Simulation summary

- NiIn₂Te₄ (space group P1): r2SCAN+rVV10 elastic constant (C24) -1.3 GPa, elastic constant (C25) -1.5 GPa, elastic constant (C26) -1.7 GPa, elastic constant (C34) -1.2 GPa, elastic constant (C35) 1.0 GPa, elastic constant (C36) 0.5 GPa
- TaNbMnB4 (space group Imm2): DFT-r2SCAN elastic constant (C11) 587 GPa, elastic constant (C12) 143 GPa, elastic constant (C13) 130 GPa, elastic constant (C22) 452 GPa, elastic constant (C23) 154 GPa, elastic constant (C33) 502 GPa
- MgGa₂TeO₆ (space group C2/c): DFT-r2SCAN elastic constant (C46) 5.3 GPa
- La₇NiPt₄ (space group Cm): DFT-r2SCAN elastic constant (C11) 83.7 GPa, elastic constant (C12) 49.8 GPa, elastic constant (C13) 39.6 GPa, elastic constant (C22) 89.1 GPa, elastic constant (C23) 38.3 GPa, elastic constant (C33) 72.6 GPa
- C₆H₁₂Li₂O₁₂S₂ (space group P1̄): r2SCAN+rVV10 elastic constant (C11) 44.9 GPa, elastic constant (C12) 25.2 GPa, elastic constant (C13) 27.4 GPa, elastic constant (C22) 46.8 GPa, elastic constant (C23) 15.6 GPa, elastic constant (C33) 70.0 GPa
- SrAgSb (space group P63/mmc): r2SCAN+rVV10 elastic constant (C11) 122 GPa, elastic constant (C12) 43.5 GPa, elastic constant (C13) 23.4 GPa, elastic constant (C33) 58.4 GPa, elastic constant (C44) 28.0 GPa
- ZrTiMoO₆ (space group Pc): r2SCAN+U elastic constant (C46) -1.0 GPa
- TbPdAl (space group Pnma): DFT-r2SCAN elastic constant (C44) 61.1 GPa, elastic constant (C55) 22.9 GPa, elastic constant (C66) 30.4 GPa